CCSD(T)//ωB97X-D3(BJ) run on gas-phase electron-impact dissociative ionization e + SnFI → SnI⁺ + F + 2e (remark: not checked against measurements) finished: E_th (thermochemical, 0 K) = 11.95 eV
ωB97M-V//ωB97X-D3(BJ) run on the gas-phase ion-pair formation e⁻ + nPrOH → CH2CH2OH⁺ (rearranged) + CH3⁻ + e⁻, parent molecule: 1-propanol (remark: not checked against measurements) finished: E_th (thermochemical, 0 K) = 10.04 eV
r2SCAN-D4//ωB97X-D3(BJ) run on dissociative (e,2e) reaction of gas-phase SnBr3I leading to neutral SnBr2I and the Br⁺ ion (remark: not checked against measurements) finished: E_th (thermochemical, 0 K) = 14.67 eV
PBE0-D3(BJ)//ωB97X-D3(BJ) run on gas-phase dissociative electron attachment e⁻ + BH2(OMe) → BH2⁻ + OCH3 (remark: not checked against measurements; a ground state's spin is unsure) finished: E_th (thermochemical, 0 K) = 5.39 eV
r2SCAN-D4//ωB97X-D3(BJ) run on dissociative attachment process e + RhO3 → O⁻ + RhO2 in the gas phase (remark: not checked against measurements; the double hybrid and the other functionals disagree) finished: E_th (thermochemical, 0 K) = 2.25 eV
PBE0-D3(BJ)//ωB97X-D3(BJ) run on gas-phase dissociative ionization e⁻ + GaPhCl2 → GaPhCl + Cl⁺ + 2 e⁻ (remark: not checked against measurements) finished: E_th (thermochemical, 0 K) = 17.33 eV
ωB97M-V//ωB97X-D3(BJ) run on gas-phase ion-pair formation e⁻ + SiH(NHMe) → Si(NHMe)⁺ + H⁻ + e⁻ (remark: not checked against measurements) finished: E_th (thermochemical, 0 K) = 8.94 eV
B2GP-PLYP-D3(BJ)//ωB97X-D3(BJ) run on gas-phase electron-impact ion-pair formation e⁻ + (GaBr3)2 → GaBr3⁺ + GaBr3⁻ + e⁻ (remark: not checked against measurements) finished: E_th (thermochemical, 0 K) = 9.42 eV